DFT results

| compound | symmetry | system | theory | orientationally averaged lattice thermal conductivity κ_lat with boundary scattering in 20 nm grains and the mass of one element changed (r²SCAN-BTE, T = 300 K) [W m-1 K-1] |
|---|---|---|---|---|
| MgZnS2 | P-4m2 | temperature: 300, grain: 20, mass of: Zn, mass: 24.3 | Boltzmann equation in r²SCAN+rVV10, with Zn's mass set to 24.3 | 8.37 |